Simulation summary

## monoclinic hafnium oxide (P2₁/c), Zr-O pair (Zr_Hf–Oᵢ), charge -1, spin 1/2, about C1 symmetry, nucleus: O with 3 Hf at 2.05 to 2.10 Å, 4.44 Å from the atom with the most spin
HSE06 results
remark: this charge is never the stable one
Np↑ − Np↓ in the atom's PAW sphere: 0.014 electrons